Computed values

Within r²SCAN+rVV10, monolayer ZrSe2 on NbSe2 is found to have an unrelaxed work of adhesion of 0.266 J m⁻², a vertical distance between the monolayer and the surface of 3.35 angstrom, a WF of the contact of 5.80 eV and a vacuum level change (sheet-covered minus bare surface) of -0.0886 eV.

LiOH(001) covered by Ir(100) was studied in r²SCAN+rVV10 with HSE06 band edges (remark: this method failed a lab check: a barrier's change between two metals on one substrate), where its electron barrier height equals 2.84 eV and its hole barrier height equals 3.35 eV.

Within r²SCAN+rVV10 with HSE06 band edges, SrO(100) covered by TmMg(100) (remark: this method failed a lab check: a barrier's change between two metals on one substrate; 4f levels left out) is found to have an electron barrier height of 0.353 eV and a hole barrier height of 4.42 eV.

Within r²SCAN, La2Y2O5(O2) (P-3m1) is found to have a volume per atom of 15.0 Å³/atom.

Within r²SCAN+rVV10, Si(111) covered by Ac(111) is found to have a shortest nearest-neighbor distance across the interface of 3.25 angstrom and a dipole potential step across the interface of -1.47 eV.

1L-BiTeCl/1L-MgAl₂S₄ was studied in HSE06 with r²SCAN's spin-orbit shift, where its calculated bandgap of MgAl₂S₄ equals 3.02 eV and its calculated bandgap of BiTeCl equals 1.54 eV.

the CeO₂(111)/TlErS₂(0001) heterojunction was studied in r²SCAN+rVV10 with HSE06 band edges (remark: 4f levels left out), where its valence band offset of CeO₂ with respect to TlErS₂ equals -2.77 eV and its conduction band offset of CeO₂ with respect to TlErS₂ equals -1.10 eV.

Within r²SCAN+rVV10, a film of Ir(001) on In₂O₃(110) (bixbyite structure) (remark: this method failed a lab check: a work of adhesion's change between two substrates) is found to have a reversible work per unit area to separate the interface into two free surfaces of 2.25 J m⁻², a work of adhesion (lesser of the work of separation and twice the metal surface energy) of 2.25 J m⁻² and a θ_c of 112 degrees.